r2SCAN molecular dynamics predicts that the recoil ejection of GeH2 from the surface of (2×1)-reconstructed Si0.5Ge0.5(100) surface with one H bonded to each dimer atom and 0.8 HCl per nm² added afterward (kick along the outward normal to the group GeH2 as a whole, which has 1 Ge-Si and 1 Ge-Ge bonds to the surface and whose Ge lies 1.76 Å below the highest atom, 1.22 nm² cell at 0 K, one trajectory after a recoil of 5.417 eV) has a surface-normal KE of GeH2 at 13.99 fs of 4.65 eV, a surface-normal KE of GeH2 at 31.59 fs of 2.98 eV, a surface-normal KE of GeH2 at 51.39 fs of 1.52 eV, a surface-normal KE of GeH2 at 82.85 fs of 0.50 eV and a surface-normal KE of GeH2 at 142.75 fs of 0.17 eV. r2SCAN with semicore states predicts that an O atom (bonded to 2 In, 1 Ga and 1 Zn at 1.85 to 2.22 Å) in amorphous InGaZnO4 (cooled at 3 K/ps) (defect-free, quenched sample 4) (remark: such values missed their lab check; a learned potential made the glass) has a ¹⁷O quadrupolar coupling constant C_Q of -2.50 MHz. harmonic transition-state theory on optB88-vdW//rev-vdW-DF2 gives the reaction H2* + Br* → HBr* + H* on Si-terminated tetragonal MoSi2(112) (remark: the same calculation in rev-vdW-DF2 missed its lab check on barriers) a log10 of the forward rate constant in site⁻¹ s⁻¹ at 200 °C and unit coverages of -1.3, a log10 of the forward rate constant in site⁻¹ s⁻¹ at 300 °C and unit coverages of 0.5, a log10 of the forward rate constant in site⁻¹ s⁻¹ at 400 °C and unit coverages of 1.8 and a 300 °C reverse rate constant per site at unit coverages, log10(k/s⁻¹) of 10.2. HSE06-D3(BJ)//r2SCAN+rVV10 with a ωB97M-V cluster correction gives the etch step (*O)3Sn(OH) + HF(g) + H2O(g) → (*O)3SnF + H2O(g) + H2O(g) (HF replacing OH, with H2O as the proton's relay; Sn in place of the reacting Si atom) on α-cristobalite SiO2 cut along the (101) plane and hydroxylated to 4.9 Q³ Si–OH groups per nm² (1.63 nm² cell) (remark: r2SCAN+rVV10 missed its lab check on barriers; a barrierless path may exist; a higher saddle may lie on the way; the saddle covers only a later part of the step) a TS energy relative to isolated reactants of -1.30 eV.